Compound  System  Functional  CQ(⁷⁵As) [MHz]  Nuclear quadrupole coupling asymmetry η  Site spin magnetisation (Voronoi-cell integration) [electrons]  p-orbital spin population in the atom's PAW sphere [electrons]  d-projected spin magnetization within the atom's PAW sphere [electrons]
cubic gallium monoarsenide  interstitial Ta atom, charge +2, spin 3/2, about Td symmetry, nucleus: As with 4 Ga at 2.48 to 2.54 Å and 1 Ta at 2.84 Å, 2.84 Å from the atom with the most spin, mean of 6 alike  DFT-HSE06  -29.1  0.75  0.107  0.034  0.004